r2SCAN+rVV10 run on Mo(CO)₆ on clean In₀.₅Ga₀.₅As(110), coverage 0.69 per nm², intact (remark: the alloy is an ordered stand-in) finished: net charge of the adsorbed species by Bader partitioning = -0.07 e, adsorption-induced vacuum level shift = -0.29 eV
detailed balance with unit sticking on optB88-vdW//rev-vdW-DF2 run on Al(N(CH3)2)Cl2 adsorbed on Al/Cu-terminated θ-CuAl2(101) (remark: the same calculation in rev-vdW-DF2 missed its lab check on binding energies) finished: log10 k_des (s⁻¹) at 200 °C = -4.9, log10 k_des (s⁻¹) at 300 °C = -1.0, log10 k_des (s⁻¹) at 400 °C = 1.7
r2SCAN+rVV10 run on diamond(100)-(2×1), with one H on each dimer atom, etch step (*C)2(*CH)CH + CF3(g) → (*C)2(*CH)C• + CHF3(g) (CF3• taking H), 1.01 nm² cell (remark: not checked against measurements) finished: pre-reaction adsorption energy (negative = favorable) = -0.19 eV, reaction energy from separated reactants to separated products = -0.07 eV, ΔE (separated reactants → adsorbed products) = -0.37 eV, desorption energy of the gas-phase product = 0.31 eV
rev-vdW-DF2 run on α-SiO₂(0001) (quartz) bearing 9.7 geminal Si-OH groups per nm², ordered monolayer of the aminosilane C10H16F9NSi (O-H* + R-SiMe2(NMe2) → O-SiMe2R* + HNMe2, R = 1H,1H,2H,2H-perfluorohexyl), 1.95 molecules per nm², 2 per cell (remark: this kind of calculation missed its lab check; such tilts were far too large) finished: average cant angle of the tails, measured from the surface normal = 51 deg
r2SCAN on HSE06 geometries run on corundum (Al₂O₃), chromium at the aluminum position (CrAl), charge +1, spin 1, about C1 symmetry, nucleus: Al with 6 O at 1.85 to 1.96 Å, 3.27 Å from the atom with the most spin finished: aluminum-27 nuclear quadrupole coupling eQV_zz/h = -1.71 MHz, spin density integrated over the atom's Voronoi cell = 0.004 electrons
LAK on r2SCAN geometries run on Be-doped InAlP₂ (P-4m2, 6.25% of In sites substituted, 6.8×10²⁰ cm⁻³), ordered alloy, periodic array of neutral dopants, at the undoped r2SCAN lattice, no spin-orbit coupling (remark: not checked against measurements) finished: calculated bandgap of the undoped material = 2.322 eV
r2SCAN run on W at the Ir(111)/3C-SiC(111) coincidence interface with Si-terminated SiC, substituting on the most compressed Ir site, one solute atom per 0.77 nm², matched at 4:3 surface cells, rotated by 30°, SiC strained by 1.9% and 1.9% (remark: not checked against measurements; an idealized interface, with no sites tried inside the SiC) finished: ΔE_seg (bulk Ir substitutional reference, negative = exothermic segregation) = -0.06 eV
rev-vdW-DF2//r2SCAN+rVV10 run on Si₂H₆/monolayer WSe₂, freestanding, coverage 0.66 per nm², intact (remark: not checked against measurements) finished: adsorption energy E_ads (negative = exothermic) = -0.28 eV